Calculated properties

[DFT (LDA)] intermetallic ScRhAu2 (No. 123): mean atomic volume = 15.9 Å3/atom
[optB88-vdW] Zn7S4TeSe2 (Cm): calculated energy gap = 0.81 eV
[optPBE-vdW] tantalum tungsten nitride TaW3N4 (No. 35) (remark: doubtful: it includes the strain energy of another functional's geometry): formation energy per atom = -0.45 eV atom⁻¹
[r2SCAN+rVV10] lead manganese iodide Pb2MnI6 (No. 162): mean atomic volume = 39.9 Å3/atom